Simulation summary

When Cl on the C site (Cl_C) in WC (Immm) (under -1.5% of biaxial strain in the (110) plane, 1 in 16) is calculated with GGA-PBEsol, the substitutional energy is 2.9 eV.

We ran MACE-MPA-0 (machine-learned potential) on Te on the Sb site (Te_Sb) in In4PAs2Sb (R3m) (1 in 4) and found that its substitutional energy is -0.3 eV.

We ran PET-MAD-S 1.6 (machine-learned potential) on Bi on the S site (Bi_S) (next to 6 Pb) in Pb2SnS2Te (P3m1) (1 in 8) and found that its substitutional energy is 2.1 eV.

We ran PET-OMat-S (machine-learned potential) on Pt on the Au site (Pt_Au) in FePd6Au (P4/mmm) (1 in 4) and found that its substitutional energy is 0.2 eV.

We ran SevenNet-l3i5+D3(BJ) (machine-learned potential) on Ga substituting for Al in wurtzite AlN (P63mc) (under +2.4% of biaxial strain in the (0001) plane, 1 in 36) and found that its substitutional energy is 1.9 eV.

When Bi substituting for Re in MoReS2Te2 (Imm2) (1 in 4) is calculated with GGA-PBE, the substitutional energy is 2.1 eV.

We ran GGA-PBEsol on As substituting for Se in Sn2S3Se (Ima2) (1 in 4) (remark: doubtful: it includes the strain energy of another functional's geometry) and found that its substitutional energy is 1.6 eV.

When P on the Sb site (P_Sb) in Na3SbO4 (P-43n) (1 in 4) is calculated with GGA-PBEsol, the substitutional energy is -4.7 eV.

When In on the Al site (In_Al) in GaAlPAs (Pmm2) (1 in 8) is calculated with WC (remark: doubtful: it includes the strain energy of another functional's geometry), the substitutional energy is 0.7 eV.

We ran SCAN on Cl substituting for Se in rock-salt PbSe (Fm-3m) (1 in 16) (remark: doubtful: it includes the strain energy of another functional's geometry) and found that its substitutional energy is -0.2 eV.

We ran PET-OMat-S (machine-learned potential) on Ga on the Co site (Ga_Co) in Co2Pd (P-3m1) (1 in 18) and found that its substitutional energy is -0.8 eV.

We ran r2SCAN+D3(BJ)-ATM on Ge on the Ga site (Ge_Ga) (site 2 of 3) in InGaN2 (Cm) (1 in 9) and found that its substitutional energy is 1.5 eV.

When Pb on the Sn site (Pb_Sn) in Si2GeSn (P-6m2) (1 in 8) is calculated with PET-MAD-S 1.6 (machine-learned potential), the substitutional energy is 0.6 eV.

We ran r2SCAN+D3(BJ) on In on the Sn site (In_Sn) (site 1 of 2) in K2SnGeSb2 (P3m1) (1 in 8) (remark: doubtful: it includes the strain energy of another functional's geometry) and found that its substitutional energy is 0.6 eV.

When P on the Ge site (P_Ge) (site 4 of 4) in Ge2Si5 (Imm2) (1 in 8) is calculated with LDA (remark: doubtful: it includes the strain energy of another functional's geometry), the substitutional energy is 0.1 eV.

We ran MACE-MPA-0+D3(BJ) (machine-learned potential) on Sb on the Se site (Sb_Se) in MgZnSSe (P3m1) (1 in 9) and found that its substitutional energy is 2.6 eV.

We ran PBE+rVV10L on Ag substituting for Tl in Mo3TlSe3 (P63/m) (1 in 4) (remark: doubtful: it includes the strain energy of another functional's geometry) and found that its substitutional energy is 1.4 eV.

We ran PET-OMAD-S (machine-learned potential) on Ga on the Si site (Ga_Si) in SiSn (R-3m) (1 in 14) and found that its substitutional energy is -0.6 eV.

When Ag on the Pt site (Ag_Pt) in PtNiSi2 (P4mm) (1 in 8) is calculated with GGA-PBEsol, the substitutional energy is 2.3 eV.

When Sb on the Si site (Sb_Si) in α-SrSi2 (1 in 16) is calculated with GGA-PBEsol, the substitutional energy is 0.4 eV.

We ran GGA-PBEsol on Bi substituting for Pb in Pb2ZrTiO6 (P4mm) (1 in 6) and found that its substitutional energy is 1.5 eV.

When Cs on the K site (Cs_K) in KBiF6 (Ia-3) (1 in 4) is calculated with PET-MAD-S 1.6+D3(BJ) (machine-learned potential), the substitutional energy is 0.1 eV.

We ran PET-OMat-S (machine-learned potential) on Cu substituting for Zn in Na2ZnGeO4 (C2/m) (1 in 4) and found that its substitutional energy is 1.9 eV.

When N on the O site (N_O) (site 3 of 3) in HfSn3O8 (C2/m) (1 in 16) is calculated with SevenNet-0+D3(BJ) (machine-learned potential), the substitutional energy is 4.5 eV.